* monoclinic ordered Hf₀.₄Zr₀.₆S₁.₄Se₀.₆ [Cm]: HSE06+D3 average interlayer spacing 6.130 Å
* monoclinic InS₆Sb₃ [P2₁/m]: rVV10 average interlayer spacing 11.06 Å
* monoclinic ordered Hf₀.₇₅Ti₀.₂₅Se₂ [P2/m]: HSE06+D3 average interlayer spacing 6.291 Å
* monoclinic ReS₄W [Cm]: r2SCAN+D3(BJ) average interlayer spacing 6.149 Å